When V2Si2O7 (Fd-3m) is calculated with r2SCAN meta-GGA, the density is 4.724 g cm⁻³, the average nearest-neighbor distance is 1.819 Å, the unit-cell edge length a is 9.123 Å and the average V-site bond length (2 nearest neighbors) is 1.975 Å. When MnNb5 (P4/mmm) (+2% [100] uniaxial strain) is calculated with optB88-vdW, the average DOS within approximately ±0.2 eV of the Fermi level is 0.972 states/eV per atom. When AuTi4 (Fmmm) is calculated with r2SCAN meta-GGA, the average DOS within approximately ±0.2 eV of the Fermi level is 1.189 states/eV per atom. When RuSn2 (I4/mcm) (-2.4% uniaxial strain along [100], other dimensions held) is calculated with r2SCAN meta-GGA, the average DOS within approximately ±0.2 eV of the Fermi level is 0.550 states/eV per atom, the strain energy Es is 8.641 meV atom⁻¹ and the applied uniaxial stress (σ > 0 for tension) is -5.902 GPa. When KLaHf2O6 (P4/mmm) is calculated with DFT (PBEsol), the bulk modulus B is 179 GPa. When GaAlAg4B2S8 (C2) is calculated with DFT (PBEsol), the electron effective mass is 0.21 mₑ. When ZrGeO4 (I41/amd) is calculated with SCAN+rVV10, the electron effective mass is 0.59 mₑ. When NbW8 (I4/mmm) is calculated with GFN1-xTB (tight binding), the average volume per atom is 16.8 Å³ per atom.